DFT results

The (10-10) face of Co3Fe2Ge (#164) (13.8 Å film) was studied in r2SCAN meta-GGA, where its work function φ equals 4.15 eV.
Within HSE06 hybrid DFT, BaCoOS (#11) is found to have a unit cell dimension a of 3.992 Å, a lattice parameter b of 6.099 Å and a lattice constant c of 6.705 Å.
The (10-11) face of Pt2RhSn4 (#166) (10.9 Å film) was studied in GGA-PBEsol (remark: doubtful), where its electronic density of states near the Fermi level (within about 0.2 eV) equals 0.445 states/eV per atom.
Within r2SCAN meta-GGA, AlC4HfNb6 (#187) is found to have an electronic density of states near the Fermi level (within about 0.4 eV) of 0.433 states/eV per atom.